| formula | system | functional | remark | E(heaped or upright) − E(flat-lying) [eV] |
|---|---|---|---|---|
| Sb_4 on OH-covered monoclinic HfO2(-111) (terminal OH: 2.3 nm⁻², bridging OH: 2.3 nm⁻²) | unreacted with the surface | rev-vdW-DF2 | the same calculation in r2SCAN+rVV10 missed its lab check; the flat form isn't level | -0.90 |
| Re_5/β-Si3N4(0001) (bare surface) | unreacted with the surface | rev-vdW-DF2 | the same calculation in r2SCAN+rVV10 missed its lab check; the surface is metastable, as it has a lower form; the flat form isn't level | 0.08 |